Computed values

4H-SiC, Cl_C–F_i, 4H polytype, charge 0, on the C site with 4 Si at 1.88 to 1.90 Å, atom: Si with 3 C at 1.85 Å and 3 Si at 2.48 to 2.54 Å, 2.7 Å from the defect | PBEsol ΔSCF on r²SCAN geometries (remark: such values missed their lab check; the frozen core may make Si's shifts 10 to 20% too large) | ΔEB(Si 2p) relative to the same site in the perfect lattice: -1.03 eV | Si 2p BE shift referenced to the mean over Si sites in the pristine host: -1.05 eV
Si2N2O [Cmc21], vacancy of O next to a vacancy of Si, charge -2, atom: Si with 3 N at 1.62 to 1.77 Å and 1 O at 1.67 Å, 3.0 Å from the defect | HSE06 ΔSCF on r²SCAN geometries (remark: such values missed their lab check; the frozen core may make Si's shifts 10 to 20% too large) | Si 2p binding energy shift with respect to the pristine bulk: -2.52 eV